Computed values

Formula; Space group; Theory; Formation energy from the elements [eV atom⁻¹]; measured
Sb2TeSe2; Pnma, orthorhombic; r²SCAN+rVV10; -0.22; -
Sb4TeS2; R-3m, rhombohedral; r²SCAN+rVV10; -0.10; -
ordered TiSn1.5Si0.5; Pmma, orthorhombic; DFT (r2SCAN); -0.16; -
Co6Al5Si; Cmmm, orthorhombic; DFT (r2SCAN); -0.54; -
ordered CoGa0.5Al0.5; P4/mmm, tetragonal; DFT (r2SCAN); -0.37; -
Th2Ga4Al3; Cmce; DFT (r2SCAN); -0.47; -
NaBa2ReO6; Fm-3m, cubic; DFT (r2SCAN); -2.55; -
Dy2SiO5; C2/c; PBE0; -3.54; -
calcium ferrite-type CaAl2O4; Pnma; DFT (r2SCAN); -3.31; CaAl2O4 (P21/c): formation enthalpy -2327 kJ/mol, or -3.445 eV/atom (298 K)
CuMnO3F; C2/m; r²SCAN+U+rVV10; -1.38; -
Bi(N3)3; P-1; r²SCAN+D4; 0.54; -
Cs2In4O7; P-31m, trigonal; r²SCAN+rVV10; -1.81; -